DFT results

an isolated pair of neutral Na and Hf atoms, lowest electronic state found, relative to the separate atoms; scalar-relativistic r2SCAN (remark: not checked against measurements; lacks spin-orbit coupling, which matters here); two-body interaction energy at 0.9 Å separation: 138.6 eV; two-body interaction energy at 1 Å separation: 91.65 eV; two-body interaction energy at 1.1 Å separation: 61.57 eV; two-body interaction energy at 1.2 Å separation: 41.53 eV; two-body interaction energy at 1.3 Å separation: 28.05 eV; two-body interaction energy at 1.4 Å separation: 18.99 eV
amorphous SiO2 with 2.1 OSiMe3 and 2.1 OH per nm², O atom (in O4Ru; bonded to Ru, and to Si of the surface) of reacted RuO4 (turned into CH3O4Ru (with CH3 from the slab, on Si)), 0.69 nm⁻² coverage; r2SCAN+rVV10 (remark: one small patch, and a learned potential made the glass; the surface is metastable, as it has a lower form; other products may be lower); r(O-Ru): 1.90 angstrom; distance from adsorbate O to the bonded surface Si atom: 1.67 angstrom; vertical distance above the highest heavy atom of the adsorbate-free surface: -1.5 angstrom
ZnInGaO4 (space group R3m), O-site S, ordered model, O site with 1 Ga and 3 Zn nearest neighbors, neutral defect density 1e20 cm⁻³, isotropic average; HSE06 (partly with r2SCAN force constants) + T-matrix and Boltzmann transport (remark: the same calculation in r2SCAN missed its lab check; the real, disordered material conducts heat much less well; probably a little high, from the phonon mesh); lattice thermal conductivity suppression (1 − κL/κL,0) at room temperature: 13 %; extra thermal resistivity at room temperature: 6.0 m K/kW
polar Pca2₁ phase of HfO2 with 3.12 cat.% Mg and compensating vacancies on 1.56% of O sites, biaxially strained (+1%) (001) film, one Hf31MgO63 special quasi-random supercell, monodomain state, direction 1 the long axis and direction 3 the polar axis, with P measured from fluorite; r2SCAN+rVV10; clamped-ion contribution to the piezoelectric constant e33: 0.56 C m⁻²; e33 − e33^(0), with e33^(0) the clamped-ion term: -2.13 C m⁻²; C33 (clamped-ion): 438 GPa
diamond cubic Si, H interstitial defect, net charge -1 e; r2SCAN + T-matrix (remark: not checked against measurements); resonant frequency of phonon–defect scattering: 3.5 THz
clean C54-TiSi2(001), reaction Mo(cht)(CO)3 → C10H7MoO3* + H* (by C-H scission; Mo(cht)(CO)3 = tricarbonyl(cycloheptatriene)molybdenum), 1.57 nm² surface unit cell, gas-phase pressure of 10 Pa; transition-state theory on rev-vdW-DF2//r2SCAN+rVV10 (remark: this method missed its lab check on sticking probabilities; a lower path may exist; a lower, reacted state exists; assumes that the H is carried off; includes a rearrangement of the surface; other bonds change too; the adsorbed molecule has a nearly broken bond; the slab has a lower form); log10 of the site-normalized net reaction rate in s⁻¹ at 150 °C, with competing channels neglected: -0.4; log10 of the site-normalized net reaction rate in s⁻¹ at 250 °C, with competing channels neglected: 1.7; log10 of the site-normalized net reaction rate in s⁻¹ at 350 °C, with competing channels neglected: 3.1; log10 of the site-normalized net reaction rate in s⁻¹ at 450 °C, with competing channels neglected: 3.8
elementary step CH3OH* → CH3* + OH* on TiN(100) with mixed N/Ti termination; RPBE//rev-vdW-DF2; transition-state energy relative to the adsorbed reactant: 1.15 eV; apparent activation barrier, referenced to the gas-phase reactant: 1.01 eV
bare Mo(110) surface, F atom (bonded to 3 Mo of the surface) of reacted SiF4 (split into F3Si (on Mo) and F (on Mo)), 0.89 nm⁻² coverage; r2SCAN+rVV10 (remark: other products may be lower); closest F–Mo contact distance to the surface: 2.13 angstrom; distance from F to the farthest surface Mo atom bonded to it: 2.28 angstrom; vertical distance above the highest heavy atom of the adsorbate-free surface: 1.5 angstrom
reaction CuCl* → Cu* + Cl* on Al-terminated θ-CuAl2(001) precovered with 2.7 Al per nm², slab cell with a surface area of 1.46 nm²; rev-vdW-DF2 (remark: this method missed its lab check on clean surfaces' barriers; the saddle has no imaginary mode on a rigid slab); reverse activation barrier from the separately adsorbed products: 0.40 eV; apparent activation barrier, referenced to the gas-phase reactant: -3.80 eV
amorphous In-Zn oxide (In:Zn = 1:2), In atom (bonded to 5 O; 2.23 Å from the defect) at an O vacancy (charge +2; the missing O was bonded to 2 In and 2 Zn; nearest metals In at 2.2 Å, Zn at 2.3 Å, Zn at 2.4 Å, In at 2.6 Å and Zn at 3.4 Å); r2SCAN (remark: not checked against measurements; a learned potential made the glass; includes a lasting rearrangement of the glass; without the cell's charged background, about 0.2 eV higher per unit of positive charge; with the core hole its sign may differ); initial-state In 1s core-level binding energy shift relative to the In average in the defect-free film: 0.35 eV; ΔEB(In 1s, initial state) with respect to the same site in the defect-free cell: 0.54 eV
gas-phase reaction WO → W + O; CCSD(T)//PBE0-D3(BJ) (remark: not checked against measurements; spin-orbit coupling is treated only roughly; a ground state's spin is unsure); bond dissociation enthalpy at 298 K: 708.9 kJ mol⁻¹
isolated neutral Ga–Pb atom pair, lowest state found, impact parameter b = 0, vs. Ecm; scalar-relativistic MP2 (remark: not checked against measurements; lacks spin-orbit coupling, which matters here); minimum approach distance at an energy of 1 eV: 2.009 angstrom; minimum approach distance at an energy of 3 eV: 1.883 angstrom; minimum approach distance at an energy of 10 eV: 1.663 angstrom; minimum approach distance at an energy of 30 eV: 1.427 angstrom; minimum approach distance at an energy of 100 eV: 1.162 angstrom
the gas-phase reaction cyclo[C(CH2CH3)CH2CH2CH2CH] → cyclo[C(CH2CH3)CHCH2CHCH] + H2; rev-vdW-DF2//PBE0-D3(BJ) (remark: not checked against measurements); enthalpy of reaction at 298 K: 87.4 kJ mol⁻¹
a-In–Ga–Zn–O with cation ratio In:Ga:Zn = 1:2:1, O atom (bonded to 3 Ga; 3.35 Å from the defect) at an O vacancy (charge 0; the missing O was bonded to 2 Ga and 1 Zn; nearest metals Ga at 1.5 Å, Ga at 1.6 Å, Zn at 2.1 Å, Zn at 3.4 Å and Ga at 3.5 Å); r2SCAN (remark: not checked against measurements; a learned potential made the glass; with the core hole its sign may differ); initial-state O 1s core-level binding energy shift relative to the O average in the defect-free film: 0.23 eV; ΔEB(O 1s, initial state) with respect to the same site in the defect-free cell: 0.00 eV
the reaction Co(C2H4)Cl* → CoCl* + C2H4* on Co(0001); harmonic transition-state theory on RPBE//rev-vdW-DF2; log₁₀ of the forward rate constant kf (s⁻¹) at 200 °C: 12.0; log₁₀ of the forward rate constant kf (s⁻¹) at 300 °C: 12.1; log₁₀ of the forward rate constant kf (s⁻¹) at 400 °C: 12.2; lg(k_rev/s⁻¹) at 300 °C, site-normalised, unit coverages: 10.9
the aqueous half-reaction [MnO3(OH)] + e⁻ ⇌ [MnO3(OH)]⁻; PBE0-D3(BJ)/SMD//B3LYP-D4 with no outer waters and a literature proton hydration energy (remark: the same calculation in ωB97M-V/SMD missed its lab check; the method's mean absolute error on like measurements is 0.38 V); standard-state reduction potential referenced to SHE: 1.89 V
amorphous In-Ga-Zn oxide (In:Ga:Zn = 1:3:2), O atom (neighbours Ga at 1.88 Å (which has 4 O), Ga at 1.91 Å (4 O), Ga at 1.96 Å (5 O)), defect-free, quenched sample 4; r2SCAN (remark: not checked against measurements; a learned potential made the glass); initial-state O 1s core-level binding energy shift relative to the O average in the defect-free film: 0.10 eV
dissociative attachment process e + CFBrI → I + CFBr⁻ in the gas phase; r2SCAN-D4//ωB97X-D3(BJ) (remark: not checked against measurements); thermodynamic threshold (T = 0 K): 0.05 eV
β-Si3N4(0001) surface with OH and NH densities of 6.0 and 6.0 nm⁻², respectively, pyridine adsorbed, in-plane cell area 1.50 nm²; transition-state theory on rev-vdW-DF2//r2SCAN+rVV10 (remark: not checked against measurements; the slab has a lower form); Arrhenius Ea for molecular desorption at 250 °C: 0.68 eV; log10 k_des (k_des in s⁻¹) for desorption of the intact molecule at 150 °C: 8.3; log10 k_des (k_des in s⁻¹) for desorption of the intact molecule at 250 °C: 9.9; log10 k_des (k_des in s⁻¹) for desorption of the intact molecule at 350 °C: 10.9; log10 k_des (k_des in s⁻¹) for desorption of the intact molecule at 450 °C: 11.6
the gas-phase dissociative electron attachment e⁻ + BOBr → BO + Br⁻; PBE0-D3(BJ)//ωB97X-D3(BJ) (remark: not checked against measurements); thermodynamic threshold (T = 0 K): 1.15 eV
gaseous ZnH(NiPr2), name: (diisopropylamido)hydridozinc; binary-encounter-Bethe (BEB) theory on Hartree-Fock orbitals with an ωB97M-V threshold (remark: not checked against measurements); total electron-impact ionization cross section at the peak: 21.1 Å²; energy of the electron-impact ionisation cross-section maximum: 78 eV
a 4-atom Mo cluster on bare rutile TiO2(110), lowest flat-lying form; r2SCAN+rVV10 (remark: depends on the slab's thickness); minimum intra-cluster Mo-Mo bond length: 2.33 angstrom; shortest adsorbate–O(surface) distance: 2.01 angstrom; cluster net charge from Bader analysis: 2.41 e; net Hirshfeld spin moment of the cluster: 1.9 Bohr magnetons; cluster adhesion energy referenced to the unrelaxed gas-phase cluster in its supported shape (positive means bound): 8.21 eV
RhI2_ad → RhI_ad + I_ad on RhSi(011) (MnP-type, Si-terminated, axes b < a < c); optB88-vdW//rev-vdW-DF2 (remark: this method puts whole depositions too far uphill); ΔEr (each adsorbed species calculated separately): 0.28 eV
surface reaction TaF3(a) → TaF2(a) + F(a) on the N termination of ε-TaN(10-11); rev-vdW-DF2; Ta-F bond length in the transition state (breaking bond): 2.92 angstrom; modulus of the imaginary harmonic frequency of the transition structure on a rigid slab: 104 cm-1; net adsorbate charge at the transition state from Bader analysis: -0.21 e; ZPE correction to Ea,fwd: -0.01 eV